DFT results

## ordered Rb₀.₅K₁.₅O [P-4m2]
r²SCAN results
principal component of the electric field gradient at the rubidium site: -0.96 ×10²¹ V/m²
Rb quadrupolar asymmetry parameter ηQ: 0.00
unsigned quadrupole coupling constant (QCC) of Rb: 3.09 MHz
highest pure quadrupole resonance frequency of rubidium: 1.54 MHz
principal component of the electric field gradient at the oxygen site: -0.74 ×10²¹ V/m²
O quadrupolar asymmetry parameter ηQ: 0.99